monoclinic Ag2Pd2Ni in P2/m, no. 10; DFT-HSE06 (remark: doubtful); energy relative to the composition-weighted average of Pd4Ni and Ag4Ni in their R-3m forms: -29.11 meV/atom